Computed values

Q: What does DFT-r2SCAN give for a (110)-oriented zircon-type ZrSiO4 surface (terminated by 2 O, with ZrSi beneath)?
A: The outer atoms move out from slab middle (O) is 0.07 Å.

Task: estimate the DFT-r2SCAN result for a (010)-oriented triclinic silver dimolybdate surface (space group P-1) (O-terminated, with O and Ag beneath).
Answer: outer atoms move out from slab middle (O) 0.10 Å

Q: What does DFT-r2SCAN give for the (10-10) surface of LuAgPb (space group P-62m) (ending in half a plane of LuAgPb over Ag)?
A: The outer atoms move out from slab middle (Lu) is -0.27 Å, the outer atoms move out from slab middle (Ag) is -0.36 Å and the outer atoms move out from slab middle (Pb) is 0.51 Å.

Q: What does r²SCAN+rVV10 give for a (010)-oriented triclinic C3H12NNaO8P2 surface (space group P-1) (O-terminated, with H beneath)?
A: The outer atoms move out from slab middle (O) is -0.01 Å.

Q: What does DFT-r2SCAN give for the (101) surface plane of tetragonal scandium hafnium aluminum carbide (Sc2HfAlC) (space group P4/mmm) (terminated by half a layer of ScHf, with ScAlC beneath)?
A: The outer atoms move out from slab middle (Sc) is 0.01 Å and the outer atoms move out from slab middle (Hf) is -0.24 Å.

Q: What does r²SCAN+rVV10 give for a (111)-oriented triclinic C9H7BrCuN3O2 surface (space group P-1) (terminated by OH2 (out of C4O2H4), with C4OH2 (out of C4O2H4) and CuC4N2H beneath)?
A: The outer atoms move out from slab middle (O) is 0.44 Å.

Task: estimate the DFT-r2SCAN result for the (10-1) surface plane of monoclinic barium calcium uranium oxide (Ba2CaUO6) (space group P21/c) (O-terminated, with O beneath).
Answer: outer atoms move out from slab middle (O) -0.36 Å

Q: What does DFT-r2SCAN give for a (110)-oriented orthorhombic zinc orthostannate surface (space group Cmmm) (Zn-terminated, with O beneath)?
A: The outer atoms move out from slab middle (Zn) is -0.37 Å.

Q: What does DFT-r2SCAN give for the (110) surface of Ba2SnF8 (space group C2/m) (ending in F over Ba)?
A: The outer atoms move out from slab middle (F) is 0.08 Å.

Task: estimate the DFT-r2SCAN result for the (110) surface plane of orthorhombic barium palladium oxide (Ba2PdO3) (space group Immm) (terminated by half a layer of O, with Ba2PdO2 beneath).
Answer: outer atoms move out from slab middle (O) -0.35 Å

Q: What does DFT-r2SCAN give for a (001)-oriented monoclinic HfCaSi2O7 surface (space group C2) (terminated by half a layer of O, with Si beneath)?
A: The outer atoms move out from slab middle (O) is 1.07 Å.

Task: estimate the DFT-r2SCAN result for a (001)-oriented orthorhombic tellurium trioxide surface (space group Pnna) (terminated by half a layer of O, with Te beneath).
Answer: outer atoms move out from slab middle (O) 0.47 Å

Q: What does DFT-r2SCAN give for the (100) surface of Sr2Pd (space group Pnma) (ending in Sr over Sr and Pd)?
A: The outer atoms move out from slab middle (Sr) is 0.05 Å.

Q: What does r²SCAN+rVV10 give for the (100) surface of C6H4Cl2CuN2S (space group P21/m) (ending in 2 Cl over C4N2H2S)?
A: The outer atoms move out from slab middle (Cl) is 0.02 Å.

Q: What does r²SCAN+rVV10 give for the (10-1) surface of GaS2 (space group P-1) (ending in S over Ga)?
A: The outer atoms move out from slab middle (S) is -0.06 Å.

Task: estimate the DFT-r2SCAN result for the (100) surface plane of orthorhombic ruthenium silicide (RuSi2) (space group Cmce) (Ru-terminated, with 4 Si beneath).
Answer: outer atoms move out from slab middle (Ru) -0.12 Å

Task: estimate the DFT-r2SCAN result for the (001) surface of YMoC2 (space group Pnma) (ending in C over Mo).
Answer: outer atoms move out from slab middle (C) -0.26 Å

Q: What does DFT-r2SCAN give for a (0001)-oriented trigonal intermetallic HfRu3Ga2 surface (space group P-3m1) (terminated by half a layer of Ru, with Ga beneath)?
A: The outer atoms move out from slab middle (Ru) is -0.24 Å.

Task: estimate the DFT-r2SCAN result for a (211)-oriented cubic intermetallic Mg13Al14 surface (space group Im-3m) (terminated by MgAl (out of MgAl3), with Al, Mg2Al2, 2 Al (out of MgAl3) and 2 Mg beneath).
Answer: outer atoms move out from slab middle (Al) -0.09 Å and outer atoms move out from slab middle (Mg) 0.12 Å

Task: estimate the DFT-r2SCAN result for a (001)-oriented α-PtZr surface (PtZr-terminated, with PtZr beneath).
Answer: outer atoms move out from slab middle (Zr) -0.12 Å and outer atoms move out from slab middle (Pt) -0.09 Å

Q: What does DFT-r2SCAN give for the (001) surface of BaPdAs2 (space group Cmcm) (ending in BaPdAs2 over BaPdAs2)?
A: The outer atoms move out from slab middle (Ba) is 0.08 Å and the outer atoms move out from slab middle (Pd) is -0.20 Å.

Q: What does DFT-r2SCAN give for the (10-11) surface plane of rhombohedral zirconium aluminum carbide (Zr3Al4C6) (space group R-3m) (C-terminated, with Zr and Al beneath)?
A: The outer atoms move out from slab middle (C) is -0.35 Å.

Q: What does DFT-r2SCAN give for a (110)-oriented cubic Laves phase Mg2Th surface (terminated by half a layer of Mg, with ThMg beneath)?
A: The outer atoms move out from slab middle (Mg) is -0.05 Å.

Q: What does DFT-r2SCAN give for the (001) surface of VPt (space group P4/mmm) (ending in half a plane of Pt over V)?
A: The outer atoms move out from slab middle (Pt) is -0.21 Å.